Simulation summary

Compound	Space group	Method	Result
ordered VFeCoGa<sub>0.5</sub>Al<sub>0.5</sub>	P-4m2	r2SCAN meta-GGA	shortest Co–Al distance 2.48 Å; shortest V–Co distance 2.48 Å; shortest V–Fe distance 2.48 Å; shortest Fe–Ga distance 2.49 Å
C16H20FeN14S2	P-1	r2SCAN+rVV10	shortest C–H distance 1.08 Å; shortest C–N distance 1.18 Å; shortest C–S distance 1.62 Å; shortest Fe–N distance 1.91 Å
SbP<sub>4</sub>O<sub>12</sub>	C2/c	r2SCAN meta-GGA	shortest P–O distance 1.44 Å; shortest Sb–O distance 2.10 Å
Fe<sub>2</sub>IrGe	F-43m	r2SCAN meta-GGA	nearest-neighbour spacing d(Fe–Fe) 2.56 Å; shortest Fe–Ge distance 2.56 Å; shortest Fe–Ir distance 2.56 Å
Ho3Al2	P42/mnm	r2SCAN meta-GGA	nearest-neighbour spacing d(Al–Al) 2.74 Å; shortest Ho–Al distance 3.05 Å
C<sub>9</sub>H<sub>18</sub>Cl<sub>2</sub>N<sub>6</sub>OS	P-1	r2SCAN+rVV10	shortest H–Cl distance 2.08 Å
Sc2VFe5B2	P4/mbm	r2SCAN meta-GGA	shortest Fe–B distance 2.13 Å; shortest V–Fe distance 2.51 Å; shortest Sc–B distance 2.61 Å
KAu3Si2	C2/m	r2SCAN meta-GGA	shortest Au–Si distance 2.42 Å; shortest K–Au distance 3.37 Å
LiAm(CO<sub>3</sub>)<sub>2</sub>	C2/c	r2SCAN meta-GGA	shortest C–O distance 1.27 Å; shortest Li–O distance 1.86 Å; shortest Am–O distance 2.49 Å
Y<sub>2</sub>NiIrB<sub>2</sub>N<sub>2</sub>	P-4m2	r2SCAN meta-GGA	shortest B–N distance 1.49 Å; shortest Ir–B distance 2.15 Å; shortest Ni–B distance 2.15 Å; shortest Y–N distance 2.32 Å
RbPmTe4	P4/nbm	r2SCAN+rVV10	nearest-neighbour spacing d(Te–Te) 2.80 Å; shortest Pm–Te distance 3.26 Å; shortest Rb–Te distance 3.74 Å
antimony telluride	Fdd2	r2SCAN+rVV10	shortest Sb–Te distance 2.89 Å
Sc<sub>5</sub>Pt<sub>4</sub>Au	P4/mmm	r2SCAN meta-GGA	shortest Sc–Pt distance 2.84 Å; shortest Sc–Au distance 2.93 Å
Ba3Ta2Se8	P2	r2SCAN+rVV10	shortest Ta–Se distance 2.38 Å; shortest Ba–Se distance 3.24 Å
TiPt<sub>5</sub>Zn<sub>2</sub>	I4/mmm	r2SCAN meta-GGA	shortest Pt–Zn distance 2.65 Å; nearest-neighbour spacing d(Pt–Pt) 2.77 Å; shortest Ti–Pt distance 2.77 Å
Mo<sub>6</sub>Co<sub>6</sub>C	Fd-3m	r2SCAN meta-GGA	shortest Mo–C distance 2.13 Å; nearest-neighbour spacing d(Co–Co) 2.34 Å
BaLaReN4	P21/m	r2SCAN meta-GGA	shortest Re–N distance 1.79 Å; shortest La–N distance 2.48 Å; shortest Ba–N distance 2.82 Å
CoHfTe<sub>2</sub>	Cmce	r2SCAN+rVV10	shortest Co–Te distance 2.53 Å; shortest Co–Hf distance 2.66 Å
V<sub>2</sub>Mo<sub>3</sub>Ru	I4<sub>1</sub>/amd	r2SCAN meta-GGA	nearest-neighbour spacing d(Mo–Mo) 2.63 Å; shortest V–Mo distance 2.64 Å; shortest V–Ru distance 2.66 Å
C<sub>3</sub>H<sub>5</sub>NS<sub>2</sub>	P-1	r2SCAN+rVV10	shortest H–N distance 1.03 Å; shortest C–H distance 1.09 Å; shortest C–N distance 1.32 Å; shortest C–S distance 1.68 Å
SrMg2Ag4Zn	R-3m	r2SCAN meta-GGA	shortest Ag–Zn distance 2.58 Å; shortest Mg–Ag distance 2.76 Å; shortest Sr–Ag distance 3.36 Å
MnPd6In5	Cmmm	r2SCAN meta-GGA	shortest Pd–In distance 2.76 Å; shortest Mn–Pd distance 2.78 Å
Y<sub>2</sub>Os<sub>2</sub>Ge<sub>2</sub>B	C2/m	r2SCAN meta-GGA	shortest Os–B distance 1.95 Å; shortest Os–Ge distance 2.44 Å; shortest Y–B distance 2.71 Å
C<sub>6</sub>H<sub>10</sub>N<sub>4</sub>O<sub>6</sub>	C2/c	r2SCAN+rVV10	shortest H–N distance 1.04 Å; shortest C–H distance 1.08 Å; shortest O–N distance 1.23 Å; nearest-neighbour spacing d(C–C) 1.38 Å